First-principles data

crystal  space group  theory  result
tetragonal Ti4MoIr5  P4/mmm  r2SCAN  Ti 3d contribution to N(EF) in states per eV per Ti atom 1.15; Mo 4d contribution to N(EF) in states per eV per Mo atom 0.83; Ir 5d contribution to N(EF) in states per eV per Ir atom 0.35
orthorhombic Y2Ni9Al  Cmmm  r2SCAN  Y 4d contribution to N(EF) in states per eV per Y atom 0.33; Ni 3d contribution to N(EF) in states per eV per Ni atom 0.73; Al 3p contribution to N(EF) in states per eV per Al atom 0.28